CdZn2STe2 (I-4m2, no. 119) by r2SCAN+D3(BJ)-ATM -> electron effective mass m* 0.13 m₀
MgIn2Po4 (I-42m, no. 121), (101) slab, 11.4 Å thick layer by HSE06 -> ionisation energy 5.32 eV
MgNi4Zn (F-43m) by LDA -> density of states within about 0.4 eV of the Fermi energy 0.947 states/eV per atom
V5Pd7 (C2/m, no. 12), (100) slab, 8.1 Å thick layer by GGA-PBEsol -> density of states within about 0.2 eV of the Fermi energy 1.318 states/eV per atom
TiNbO4 (I41md) by r²SCAN -> density of states within about 0.4 eV of the Fermi energy 0.583 states/eV per atom
Nb2CSe2 (P-3m1), N substituting for C, 25% N by r2SCAN+D3(BJ) (remark: doubtful: a reported test of magnetic order or of stability may not show what is said of it) -> average of the 6 shortest interatomic distances from the doping site 2.280 Å
Y6As5Bi (C2/m, no. 12), neutral O at an interstitial site (O(i)), vs. pure elements, 36 atoms/cell by GGA-PBEsol -> energy of formation -1.85 eV
ScNiSi3 (Cmmm, no. 65) by HSE06 -> density of states within about 0.2 eV of the Fermi energy 0.204 states/eV per atom